Computed values

Q: What does r²SCAN give for tetragonal Ir4MgLa2Si3 in P-4m2?
A: The incompressibility is 159 GPa.

Task: estimate the r²SCAN result for orthorhombic Pd4La3As4 in Immm.
Answer: incompressibility 101 GPa

Q: What does r²SCAN give for Mg2Ge2As3P in C2?
A: The incompressibility is 62 GPa.

Q: What does r2SCAN+U give for rhombohedral NiGdO3 in R-3c?
A: The incompressibility is 188 GPa.

Q: What does r²SCAN give for tetragonal In2CuBaGe in I4mm?
A: The incompressibility is 55 GPa.

Task: estimate the r²SCAN result for FeNi3 in Pmmn.
Answer: incompressibility 210 GPa

Task: estimate the r²SCAN result for tetragonal Y4N3 in I4/mmm.
Answer: incompressibility 131 GPa

Task: estimate the r²SCAN result for orthorhombic Ir2RhTi3 in Cmmm.
Answer: incompressibility 232 GPa